DFT results

(100) slab in vacuum with 6 cation layers cleaved from bulk θ-Al₂O₃ (space group C2/m), indexed on a 11.8 × 2.9 × 5.6 Å cell, 2×1 cell, with 3 H2O taken up on each face per 33 Å² cell by r2SCAN+rVV10 (remark: not checked against measurements) => energy relative to the bulk α (corundum, R-3c) phase and free H2O at 0 K 25.5 meV per cation, energy of the crystal that it was cut from relative to the bulk α (corundum, R-3c) phase 76.9 meV per cation